- W(110) with half a monolayer of O adsorbed at three-fold hollows in a (2×1) pattern, surface W atom (bonded to H, 2 O and 10 W; 1.1 Å below the adsorbate-free surface's top heavy atom) beside the adsorbed product of the step NH3 → NH2* + H* (NH3 dissociates at a bond to H), at a coverage of 0.88/nm²: r2SCAN on r2SCAN+rVV10 geometries (remark: the product may have lower forms) atoms-in-molecules (AIM) charge on W in the ground state 0.77 e, Bader charge on core-ionised W, counting the hole's positive charge 0.21 e
- an extra W atom in hydrogenated amorphous silicon carbonitride (SiCN:H) with 21% H, charge +4, mean over cells' lowest sites: r2SCAN (remark: the glass is a bond-switching model; the guest binds to a flaw of the glass in some cells) net Bader charge of W 1.93 e, total spin moment of the cell 0.0 Bohr magnetons